At the PBEsol level, diffusion of the Si self-interstitial along the coincidence interface of B20 CoSi(001) with N-terminated TiN(111) (6:15 coincidence cell, rotation angle 0°, TiN strained by 1.5% and -2.4%) (remark: the same calculation in r2SCAN missed its lab check; an idealized interface; the defect's lowest form includes an antisite, and might come apart; not relaxed in its magnetic state; the interface was relaxed in a higher electronic state) shows an energy of the defect at the boundary minus that of the same defect in bulk CoSi of -5.66 eV.
At the PBEsol level, diffusion of the Si vacancy along the coincidence interface of B20 CoSi(001) with bcc Ta(110) (matched at 6:15 surface cells, rotated by 1°, Ta strained by 2.7% and -3.2%) (remark: the same calculation in r2SCAN missed its lab check; an idealized interface; not relaxed in its magnetic state; the interface was relaxed in a higher electronic state) shows an energy of the defect at the boundary minus that of the same defect in bulk CoSi of -1.53 eV.
According to PBEsol, diffusion of the Co vacancy along the coincidence interface of B20 CoSi(001) with Ti(0001) (surface cell ratio 6:15, misorientation 0°, Ti strain ε1 = 3.4%, ε2 = -0.5%) (remark: the same calculation in r2SCAN missed its lab check; an idealized interface; metastable, as the host can rebuild around the defect; not relaxed in its magnetic state; the interface was relaxed in a higher electronic state) has an energy of the defect at the boundary minus that of the same defect in bulk CoSi of -0.41 eV.